Computed values

Formula	System	Method	Remark	Result
polar orthorhombic (Pca21) Hf0.5Zr0.5O2 with La on 6.25% of the cation sites and compensating vacancies on 1.56% of the O sites	(001) film at +2% biaxial strain, one quasi-random Hf15Zr15La2O63 cell, uniform polarization reversal through the tetragonal structure	r²SCAN+rVV10	not checked against measurements; the tetragonal structure is no minimum here, so the path may pass by others	switching barrier 56.9 meV per formula unit; energy of the reversed state relative to the start, with the dopants left in place 37.5 meV per formula unit; spontaneous polarization (half the charge switched along c) 39.5 μC/cm²
gaseous Co(SiH3)(CO)	name: carbonyl(silyl)cobalt	ωB97M-V//ωB97X-D3(BJ)	spin-contaminated	change in the cation's energy on relaxing from the neutral's geometry -1.20 eV; change in the anion's energy on relaxing from the neutral's geometry -0.33 eV
ZnO (P63mc) with I on 6.25% of the O sites (2.6×10²¹ cm⁻³)	periodic array of neutral dopants, at the undoped r2SCAN lattice, no spin-orbit coupling	r2SCAN meta-GGA	the same calculation in HSE06 missed its lab check	calculated change in the band gap on doping (between the host-like band edges) -0.137 eV
a-Al₂O₃ surface, F surface density 7.2 nm⁻²	reaction Al* + F* + CH3OH(g) → Al(OCH3)* + HF(g) at a top Al atom (originally bonded to 2 O and 2 F), 1.11 nm² surface cell	ωB97M-V//r²SCAN+rVV10	not checked against measurements; one patch of a glass that a learned potential made; the surface is metastable, as it has a lower form	reaction energy of the ligand's uptake 0.05 eV
first transition state in the aqueous cleavage of the Ga-O bond of [Ga(OH)3-OSi(OH)3]⁻ (a cluster model of a silicate of Ga) by HF	3 further explicit waters, etchant at 1 mol/L, a path on which the metal first binds the new group; at this point: Ga-F forms	B3LYP-D4/C-PCM	-	Ga-O distance (bond to the leaving group) 1.841 Å; magnitude of the imaginary frequency 93 cm-1; Ga-F distance (forming bond) 2.735 Å; angle between the forming bond and the bond to the leaving group 86 degrees
gas-phase dissociative electron attachment e⁻ + SiI(OMe) → Si(OMe)⁻ + I	-	B2GP-PLYP-D3(BJ)//ωB97X-D3(BJ)	not checked against measurements	thermochemical threshold energy at 0 K 2.76 eV
zinc- and titanium-codoped wurtzite GaN, with 8.33% and 8.33% of cation sites occupied, respectively	film orientation (0001), -2% biaxial strain, Ga₄₀Zn₄Ti₄N₄₈ simulation cell, one quasi-random structure	r²SCAN+rVV10	-	mean Born effective charge of Ga (perpendicular to c) 2.66 e; mean Born effective charge of Ga (along c) 2.82 e; mean Born effective charge of Zn (perpendicular to c) 1.83 e; mean Born effective charge of Zn (along c) 2.13 e; mean Born effective charge of Ti (perpendicular to c) 3.50 e; mean Born effective charge of Ti (along c) 3.96 e
As + Tc system (two neutral atoms in free space)	putative electronic ground state	scalar-relativistic r²SCAN	-	energy of the next electron configuration found above the lowest (0.3 Å apart) 0.88 eV; energy of the next electron configuration found above the lowest (0.4 Å apart) 0.95 eV; energy of the next electron configuration found above the lowest (0.45 Å apart) 0.33 eV; energy of the next electron configuration found above the lowest (0.5 Å apart) 0.40 eV; energy of the next electron configuration found above the lowest (0.6 Å apart) 0.97 eV; energy of the next electron configuration found above the lowest (0.8 Å apart) 0.71 eV
normal Zn-O bond near the interface of a-HfO₂ on a-InGaZn₄O₇	1.9 Å into the amorphous InGaZn4O7 from interface 2, total charge 0, reaction: among the atoms of Zn-O + HF, a step that breaks Zn-O, Zn-F, O-Hf, Hf-O and O-H and forms Zn-F, O-Hf, O-H and Hf-O	RPBE	one path at one site in one model; may include a change elsewhere in the stack; an end point may not be fully relaxed; not checked against measurements	energy of the initial state relative to the neutral site alone and HF in the gas -0.27 eV; energy of the final state relative to the neutral site alone and HF in the gas 0.11 eV
aqueous [TeOF(OH)4]⁻	octahedral, singlet	ωB97M-V/SMD//B3LYP-D4 with 12 explicit outer waters	-	total intrinsic atomic orbital charge on the outer waters -0.19 e
the reaction Rh(acac)3* → Rh(CH3C(O)CHC(CH2)O)(acac)2* + H* on Rh(111) precovered with 5.1 H per nm²	1.57 nm² cell, acac: acetylacetonate	harmonic transition-state theory on optB88-vdW//rev-vdW-DF2	the same calculation in rev-vdW-DF2 missed its lab check on clean surfaces' barriers; may be too fast, as any rise to the separated fragments isn't counted	log10 of the forward rate constant in s⁻¹ (200 °C) 8.0; log10 of the forward rate constant in s⁻¹ (300 °C) 8.8; log10 of the forward rate constant in s⁻¹ (400 °C) 9.4
gas-phase reaction AlH2(NHtBu) → AlH2 + NHtBu	-	r²SCAN-D4//PBE0-D3(BJ)	not checked against measurements	bond dissociation enthalpy at 298 K 402.1 kJ/mol
a-InGaZnO (In:Ga:Zn = 3:2:1)	O atom (bonded to 2 In and 1 Ga at 1.81 to 2.15 Å) (the higher in coupling of 2 such), non-defective cell, melt-quench realization 1	r2SCAN meta-GGA	such values missed their lab check; a learned potential made the glass	quadrupole coupling C_Q of ¹⁷O 4.85 MHz; field-gradient asymmetry η 0.74
P substituting for Si at the Σ11 (113)[1-10] symmetric tilt grain boundary in fluorite CoSi2	substituting on the most open Si site, one solute atom per 0.94 nm²	r2SCAN meta-GGA	not checked against measurements	segregation energy from a substitutional site in bulk CoSi2 (negative if bound) 0.15 eV
(0001) surface of GaN with three quarters of the topmost gallium atoms capped by OH and the remainder by H₂O	etch step *Ga + *OH + HF(g) + H2O(g) → *Ga-F + H2O(g) + H2O(g) (HF turning OH into H2O, with H2O as the proton's relay), 1.05 nm² surface cell	transition-state theory on ωB97M-V//r²SCAN+rVV10	not checked against measurements; a barrierless path may exist; a lower path may exist; other bonds change too; the polar slab has an unscreened field; the products lie above the transition state; the surface is metastable, as it has a lower form	log10 of the rate constant of crossing the barrier in s⁻¹ (from the adsorbed state, 25 °C) 3.8; log10 of the rate constant of crossing the barrier in s⁻¹ (from the adsorbed state, 250 °C) 7.8; log10 of the rate constant of crossing the barrier in s⁻¹ (from the adsorbed state, 600 °C) 9.9
gaseous SeMe	name: methylselenium	ωB97X-D3(BJ)	-	Se-C distance 1.932 Å